Computed values

NaTiNBr (R3m) by PBEsol → volume 15.8 Å³/atom
TiVGa$_5$ (Pmc2$_1$) by TPSS → density of states within about 0.4 eV of the Fermi level 0.490 states/eV per atom